Task: estimate the MACE-MPA-0+D3(BJ) (machine-learned potential) result for cubic AgLi3Cl4 (Pm-3m).
Answer: E_mix (ref. LiCl and AgCl, both Fm-3m) 38.78 meV atom⁻¹